Calculated properties

When an O atom (bonded to 2 In and 2 Ga; 3.20 Å from the defect) at an O vacancy holding one H (charge +1; as H on metal; the missing O was bonded to 2 In and 1 Zn; nearest metals In at 2.1 Å, In at 2.1 Å, Zn at 2.7 Å, Zn at 3.6 Å and Zn at 3.6 Å) in a-InGaZnO4 (low density, 5.53 g/cc) is calculated with r2SCAN (remark: such values missed their lab check; a learned potential made the glass), the ¹⁷O NMR quadrupolar coupling parameter C_Q is 1.60 MHz and the quadrupolar asymmetry parameter η_Q is 0.53.